Calculated properties

- cubic gallium arsenide, vacancy-B pair (VAs–BGa), net charge 0, electron spin 1/2, roughly Cs local symmetry: PBEsol on HSE06 geometries (remark: this charge is never the stable one) summed spin population Σρ(As) 0.21 electrons, summed spin population Σρ(B) 0.48 electrons, summed spin population Σρ(Ga) 0.31 electrons